{"formula": "hexagonal Fe2AsI", "sg": "P-6m2", "xc": "DFT-PBE", "total magnetic moment per atom [Bohr magnetons per atom]": 1.02}
{"formula": "orthorhombic Hf2TaNbTi4O16", "sg": "Imm2", "xc": "DFT-PBE", "total magnetic moment per atom [Bohr magnetons per atom]": 0.08}
{"formula": "CoCu", "sg": "R-3m", "xc": "DFT-PBEsol", "total magnetic moment per atom [Bohr magnetons per atom]": 0.80}
{"formula": "C2/c clinoferrosilite (FeSiO3)", "xc": "DFT (LDA)", "total magnetic moment per atom [Bohr magnetons per atom]": 0.80}
{"formula": "tetragonal FeNi2", "sg": "I4/mmm", "case": "(110) surface, thickness t = 5.3 Å", "xc": "AM05", "total magnetic moment per atom [Bohr magnetons per atom]": 1.39}
{"formula": "tetragonal Mn4Fe8CoNi3", "sg": "I4mm", "xc": "DFT (r2SCAN)", "total magnetic moment per atom [Bohr magnetons per atom]": 2.50}
{"formula": "Ni", "sg": "Fm-3m", "xc": "DFT (r2SCAN)", "total magnetic moment per atom [Bohr magnetons per atom]": 0.72, "measured": "saturation moment per atom = 0.6 μB (bulk value)"}
{"formula": "cubic Fe8CN", "sg": "Fm-3m", "xc": "DFT-PBE", "remark": "doubtful", "total magnetic moment per atom [Bohr magnetons per atom]": 1.88}
{"formula": "Nb2MnSi6", "sg": "C222", "case": "(001) surface, 6.5 Å film", "xc": "DFT-PBE", "total magnetic moment per atom [Bohr magnetons per atom]": 0.00}
{"formula": "Fe", "case": "(111) thin film, approximately 8 Å thick", "xc": "DFT-PBE", "total magnetic moment per atom [Bohr magnetons per atom]": 2.50}
{"formula": "MnAu2Al", "sg": "Fm-3m", "xc": "DFT-PBE", "total magnetic moment per atom [Bohr magnetons per atom]": 0.97, "measured": "saturation moment per atom = 1.05 μB (L21, spontaneous magnetisation at 4.2 or 5 K)"}
{"formula": "L10 MnGa", "sg": "P4/mmm", "case": "(110) surface, thickness t = 13.4 Å", "xc": "DFT-PBEsol", "total magnetic moment per atom [Bohr magnetons per atom]": 1.40}
{"formula": "tetragonal Tl2NiSnTe4", "sg": "I-42m", "case": "(100) surface, thickness t = 8.4 Å", "xc": "DFT-PBEsol", "total magnetic moment per atom [Bohr magnetons per atom]": 0.21}
{"formula": "orthorhombic MoMn", "sg": "Cmmm", "case": "(100) surface, thickness t = 9.3 Å", "xc": "DFT-PBE", "total magnetic moment per atom [Bohr magnetons per atom]": 1.05}
{"formula": "Co3Ge2", "sg": "P-6m2", "case": "(11-20) surface, 5.8 Å film", "xc": "DFT-PBEsol", "total magnetic moment per atom [Bohr magnetons per atom]": 0.56}
{"formula": "Heusler MnNi2Ge", "sg": "Fm-3m", "case": "(110) surface, 6.2 Å film", "xc": "DFT (LDA)", "total magnetic moment per atom [Bohr magnetons per atom]": 1.11}
{"formula": "L10 FePt", "sg": "P4/mmm", "case": "(101) surface, 8.7 Å film", "xc": "DFT-PBEsol", "total magnetic moment per atom [Bohr magnetons per atom]": 1.66}
{"formula": "hexagonal ordered MnSb0.25As0.75", "sg": "P-6m2", "xc": "DFT-PBE", "total magnetic moment per atom [Bohr magnetons per atom]": 1.47}
{"formula": "Ta3CrTe8", "case": "sheet", "xc": "DFT (LDA)", "remark": "not the ground state", "total magnetic moment per atom [Bohr magnetons per atom]": 0.20}
{"formula": "orthorhombic Co2PtPd", "sg": "Pmmm", "xc": "DFT-PBE", "total magnetic moment per atom [Bohr magnetons per atom]": 1.13}
{"formula": "CoSi2", "case": "(110) film, about 9 Å thick, with Ti for the outermost Si", "xc": "DFT-PBE", "total magnetic moment per atom [Bohr magnetons per atom]": 0.00}
{"formula": "B20 MnSi", "sg": "P2_13", "case": "(001) surface, thickness t = 6.7 Å", "xc": "AM05", "total magnetic moment per atom [Bohr magnetons per atom]": 0.84}
{"formula": "FeB", "sg": "Pnma", "case": "(001) surface, 7.9 Å film", "xc": "DFT-PBE", "total magnetic moment per atom [Bohr magnetons per atom]": 0.80}
{"formula": "tetragonal FeTe", "sg": "P4/nmm", "case": "sheet, 2 layers", "xc": "rev-vdW-DF2", "total magnetic moment per atom [Bohr magnetons per atom]": 1.00}
{"formula": "monoclinic Ca2Mn3O8", "sg": "C2/m", "xc": "DFT-PBEsol", "total magnetic moment per atom [Bohr magnetons per atom]": 0.69}
{"formula": "1T-Li2MnO2", "case": "(0001) surface, thickness t = 10.5 Å", "xc": "DFT-PBEsol", "total magnetic moment per atom [Bohr magnetons per atom]": 1.00}
{"formula": "tetragonal YFe2B2", "sg": "I4/mmm", "xc": "DFT-PBE", "total magnetic moment per atom [Bohr magnetons per atom]": 0.26}
{"formula": "cubic Co3Fe", "sg": "Pm-3m", "xc": "DFT-PBEsol", "total magnetic moment per atom [Bohr magnetons per atom]": 1.86}
{"formula": "MnFe2O4", "sg": "Fd-3m", "xc": "DFT (r2SCAN)", "total magnetic moment per atom [Bohr magnetons per atom]": 1.59, "measured": "saturation moment per atom = 0.714 μB (extrapolated to 0 K)"}
{"formula": "L12 CuNi3", "xc": "DFT (r2SCAN)", "remark": "doubtful", "total magnetic moment per atom [Bohr magnetons per atom]": 0.42}
{"formula": "CrI3", "case": "2D form", "xc": "DFT-PBEsol", "total magnetic moment per atom [Bohr magnetons per atom]": 0.75}
{"formula": "CoPt", "case": "(001) thin film, approximately 9 Å thick, {311} in cubic notation, with nickel replacing the outermost platinum", "xc": "DFT (LDA)", "total magnetic moment per atom [Bohr magnetons per atom]": 1.14}